{"formula": "N2H4* → NH2NH* + H* on Rh(211) precovered with 2.8 CH2CHCH2/nm²", "case": "1.07 nm² cell", "xc": "optB88-vdW//rev-vdW-DF2", "remark": "the same calculation in rev-vdW-DF2 missed its lab check on clean surfaces' barriers; any barrier to entering the layer is left out", "transition-state energy referenced to the vapor-phase reactant [eV]": -0.53}
{"formula": "the reaction N2O* → N2* + O* on Mo(110) precovered with 2.3 acac per nm²", "case": "1.75 nm² cell, acac: acetylacetonate", "xc": "RPBE//rev-vdW-DF2", "remark": "the layer has a lower arrangement that the search missed; the layer rearranges into a higher form than its reference, and a lower one may exist", "transition-state energy referenced to the vapor-phase reactant [eV]": -1.49}
{"formula": "reaction SiHCl3* → SiCl3* + H* on Si-terminated MnP-type RhSi(011) (axes b < a < c) precovered with 20.2 Rh per nm²", "case": "1.58 nm² cell", "xc": "rev-vdW-DF2", "remark": "this method missed its lab check on clean surfaces' barriers; the path may rise further; only an estimate, as no saddle converged; further bonds break past the saddle", "transition-state energy referenced to the vapor-phase reactant [eV]": -0.63}
{"formula": "surface reaction Ir(CH2CHCH2)(CO)3_ads → Ir(CH2CHCH2)(CO)2_ads + CO_ads on Ir(111) with an O precoverage of 7.4 × 10¹⁴ atoms/cm²", "case": "1.61 nm² cell", "xc": "optB88-vdW//rev-vdW-DF2", "remark": "the same calculation in rev-vdW-DF2 missed its lab check on clean surfaces' barriers", "transition-state energy referenced to the vapor-phase reactant [eV]": -2.40}
{"formula": "the reaction Ru(EtCp)(dmpd)* → Ru(CH3C(CH)CHC(CH2)CH3)(EtCp)* + H* on Ru(10-15) precovered with 5.9 CO per nm²", "case": "1.69 nm² cell, dmpd: 2,4-dimethylpentadienyl", "xc": "r2SCAN+rVV10//rev-vdW-DF2", "remark": "the same calculation in rev-vdW-DF2 missed its lab check on clean surfaces' barriers; the barrier may be too high, as the path starts above the reactants' lowest state; any barrier to entering the layer is left out", "transition-state energy referenced to the vapor-phase reactant [eV]": -3.89}
{"formula": "the reaction Pt(CH3)3(Cp)* → Pt(CH3)3* + (Cp)* on Si-terminated PtSi(011) (axes b < a < c) precovered with 5.7 Cl per nm²", "case": "1.58 nm² cell", "xc": "RPBE//rev-vdW-DF2", "remark": "the surface itself rearranges; the layer rearranges into a higher form than its reference, and a lower one may exist; DFT didn't follow the whole path", "transition-state energy referenced to the vapor-phase reactant [eV]": 2.29}
{"formula": "surface reaction SiCl2* → SiCl* + Cl* on NiSi (111), Ni/Si-terminated, carrying 3.5 Cl per nm² beforehand", "case": "1.16 nm² cell", "xc": "RPBE//rev-vdW-DF2", "remark": "the saddle has no imaginary mode on a rigid slab; the surface itself rearranges; any barrier to entering the layer is left out", "transition-state energy referenced to the vapor-phase reactant [eV]": -0.59}
{"formula": "the reaction IrCl(CO)3* → Ir(CO)3* + Cl* on Al/Ir-terminated IrAl(110) precovered with 3.9 C2H5 per nm²", "case": "1.02 nm² cell", "xc": "optB88-vdW//rev-vdW-DF2", "remark": "the same calculation in rev-vdW-DF2 missed its lab check on clean surfaces' barriers; the saddle has no imaginary mode on a rigid slab; any barrier to entering the layer is left out", "transition-state energy referenced to the vapor-phase reactant [eV]": -2.45}
{"formula": "reaction Ru(C6H6)(chd)* → Ru(cyclo[CCHCHCHCHCH])(chd)* + H* on Al-terminated RuAl(100) precovered with 4.3 C2H5 per nm²", "case": "1.61 nm² cell, chd: 1,3-cyclohexadiene", "xc": "RPBE//rev-vdW-DF2", "remark": "the barrier may be too high, as the path starts above the reactants' lowest state; the barrier may be too low, as DFT didn't follow the whole path", "transition-state energy referenced to the vapor-phase reactant [eV]": 4.02, "change in apparent activation energy relative to the clean surface, both measured from the gas phase [eV]": 2.63}
{"formula": "reaction Al(hfac)I2* → AlI2* + hfac* on Al/Cu-terminated θ-CuAl2(101)", "case": "hfac: hexafluoroacetylacetonate", "xc": "RPBE//rev-vdW-DF2", "remark": "DFT didn't follow the whole path", "transition-state energy referenced to the vapor-phase reactant [eV]": 0.70}
{"formula": "Al(CH3)2Cl* → Al(CH3)Cl* + CH3* on Cl-precovered (6.6 nm⁻²) Al/Co-terminated CoAl(110)", "case": "0.91 nm² cell", "xc": "RPBE//rev-vdW-DF2", "remark": "may include the slab's own magnetism; the program warned about an electronic state; the layer rearranges into a higher form than its reference, and a lower one may exist; any barrier to entering the layer is left out", "transition-state energy referenced to the vapor-phase reactant [eV]": 1.59}
{"formula": "SiH3CH3* splitting into CH3* and SiH3* on the (111) facet of C54-TiSi2, Si-terminated, with 10.3 Cl per nm² preadsorbed", "case": "1.36 nm² cell", "xc": "optB88-vdW//rev-vdW-DF2", "remark": "the same calculation in rev-vdW-DF2 missed its lab check on clean surfaces' barriers; the layer has a lower arrangement that the search missed; the barrier may be too high, as the path starts above the reactants' lowest state; the surface itself rearranges; counts from the reactant's rearranged layer; the top may be too high, as its layer is in a higher form than the reactant's; may include a further rebuilding of the surface", "transition-state energy referenced to the vapor-phase reactant [eV]": 2.70}